With PET-OMat-S (machine-learned potential), we obtain for Ta2CSi (R-3m) a bulk modulus K of 197 GPa. Calculations on AlGaIn2N4 (P3m1) (+0.5% (0001) biaxial strain) with PBEsol yield an effective mass of electrons of 0.09 m0. Calculations on HgMg2SeTe2 (I-4m2) with PBEsol yield an effective mass of electrons of 0.09 m0. Calculations on CuAu-ordered GaInP2 (P-4m2) (uniaxial strain ∥ [110]: +1.5%, transverse dimensions constant) with PBEsol yield an elastic strain energy of 1.611 meV/atom and a uniaxial stress (tension positive) of 1.625 GPa. With PBEsol, we obtain for CdK4P2 (R-3m) (uniaxially strained by -1.6% along [11-20]) an effective mass of electrons of 0.27 m0. With PBE, we obtain for AlV3 (Pm-3n) a V/N of 14.0 Å3/atom. Calculations on PdCeCd (P-62m) with LDA (remark: doubtful: it includes the strain energy of another functional's geometry) yield a formation enthalpy of -0.52 eV per atom. With PET-OMAD-S (machine-learned potential), we obtain for Ga2Ag2Se3Te (P3m1) (remark: doubtful: it includes the strain energy of another functional's geometry) a formation enthalpy of 0.01 eV per atom. With LAK, we obtain for CaS3 (Pmm2) (at 2 GPa) (remark: doubtful) a density of states within about 0.2 eV of the Fermi energy of 0.146 states/eV per atom. With PBEsol, we obtain for Co2SrP2 (I4/mmm) a formation enthalpy of -0.91 eV per atom. Calculations on a freestanding sheet of In2PBr with PBEsol yield a unit cell dimension a of 3.806 Å, a b-axis lattice constant of 5.471 Å, a mean nearest-neighbor separation of 2.649 Å and a thickness between the outermost atoms of 9.393 Å. Calculations on Ga3PAsSb (Imm2) with SevenNet-0 (machine-learned potential) (remark: without LO-TO splitting) yield a highest-frequency Γ mode without LO–TO splitting of 311 cm^-1. With PBE+D3(BJ), we obtain for In8Se3S (P3m1) a V/N of 26.1 Å3/atom. Calculations on NiPdGeSi (Pmn21) with PBE yield a density of states within about 0.2 eV of the Fermi energy of 0.260 states/eV per atom. With CHGNet 0.3.0 (machine-learned potential), we obtain for Al2YLaS6 (R32) (+1.2% (0001) biaxial strain) an elastic strain energy of 2.203 meV/atom and a mean in-plane normal stress in the tension-positive convention of 1.433 GPa. Calculations on ReMgSr2S6 (I4/m) with r2SCAN yield a density of states within about 0.2 eV of the Fermi energy of 0.361 states/eV per atom, a near-EF spin polarization of 83.06 %, a largest atomic spin magnetic moment of 0.760 μB and a relative energy vs. the Fm-3m polymorph of -85.00 meV/atom.